DFT results

r²SCAN predicts that GeSiTe3(10-13) [P-31m, #162] has a surface energy of 0.11 J/m².

r2SCAN+rVV10 gives Hg8Cu16AgSi7Te24S8(110) [Cm, #8] a surface energy of 0.45 J/m².

r²SCAN predicts that AlTi3C2(20-21) [P63/mmc, #194] has a surface energy of 2.26 J/m².

r²SCAN gives Ga8Gd7PrO24(12-1) [Cm, #8] a surface energy of 1.39 J/m².